Simulation summary

NaLi2BP2O8 (P-1) by r²SCAN => nearest-neighbour B–O distance 1.46 Å, nearest-neighbour P–O distance 1.50 Å, nearest-neighbour Li–O distance 1.87 Å, nearest-neighbour Na–O distance 2.34 Å
Na3GdBr6 (P21/c) by r2SCAN+rVV10 => nearest-neighbour Gd–Br distance 2.80 Å, nearest-neighbour Na–Br distance 2.85 Å
cubic tin(IV) oxide (Pa-3, #205) by r²SCAN => nearest-neighbour Sn–O distance 2.08 Å
HfBaSi3O9 (P-6c2, #188) by r²SCAN => nearest-neighbour Si–O distance 1.61 Å, nearest-neighbour Hf–O distance 2.07 Å, nearest-neighbour Ba–O distance 2.78 Å